Calculated properties

We ran PBEsol on a single Ru adatom on the W(110) surface whose outermost layer is one-quarter Zr (remark: not checked against measurements; the added element's arrangement is assumed) and found that its hopping diffusion barrier in the easiest direction is 1.813 eV.